Calculated properties

[r²SCAN] γ-Mg2O4Si, -1.2% biaxial strain in the (001) plane: computed minimum direct band gap = 6.106 eV; vs observed: unstrained Mg2O4Si (forsterite, Pnma): band gap = 8.4 eV (single crystal)
[PET-OMat-S (machine-learned potential)] cubic Ca2CuPd in #225: cell volume per atom = 22.3 Å^3/atom